First-principles data

orthorhombic WCoBe (No. 74), (013) face by DFT-r2SCAN → surface energy σ 3.19 J m-2